Calculated properties

Task: estimate the LDA result for GaInSb2 (space group P3m1).
Answer: theoretical density 5.788 g cm⁻³, avg. NN distance r_NN 2.673 Å, a-axis length 4.410 Å, unit-cell parameter c 7.293 Å and ⟨d⟩ from the In site to its 4 NNs 2.762 Å

Task: estimate the GGA-PBEsol result for La3Sc3Tl2C2 (space group P-4m2).
Answer: atomic volume 22.6 A^3/atom

Q: What does LDA (VWN) give for CuCdInO₃ (space group P3m1) (under 20 GPa)?
A: The electronic DOS in a window of about ±0.2 eV centered on the Fermi energy is 0.291 states/eV per atom.

Task: estimate the GGA-PBE result for BaSrHfTiO₆ (space group F-43m).
Answer: ΔE_f -3.19 eV atom⁻¹

Q: What does GW (G0W0@PBE) give for Tl₃VSe₄ (space group I-43m)?
A: The theoretical direct band gap is 2.713 eV.

Q: What does r²SCAN+D3(BJ) give for LaTe₂ (space group P4/nmm)?
A: The theoretical band gap is 0.00 eV.

Task: estimate the r²SCAN result for CsSb₂Se₆ (space group Fd-3m) (under 4.5 GPa).
Answer: electronic DOS in a window of about ±0.4 eV centered on the Fermi energy 0.409 states/eV per atom

Q: What does GGA-PBE give for TiGeC₂ (space group P6₃mc)?
A: The atomic volume is 12.8 A^3/atom.

Task: estimate the LAK result for La₂LuAlO₆ (space group C2/m).
Answer: effective mass of electrons 1.03 m_e

Q: What does SCAN give for h-BN (space group P63/mmc) (+3% biaxial strain in the (0001) plane)?
A: The effective mass of electrons is 0.53 m_e.

Q: What does PBE+D3(BJ) give for W₂MoReS₈ (space group Pmm2) (+1.5% [100] uniaxial strain)?
A: The first-shell Re bond distance (max.) is 2.406 Å and the strain averaged over the two transverse directions is -0.325 %.

Q: What does PET-OMat-S (machine-learned potential) give for Cd₃MnO₄ (space group Pm-3m) (-3% [001] uniaxial strain)?
A: The atomic volume is 13.1 A^3/atom.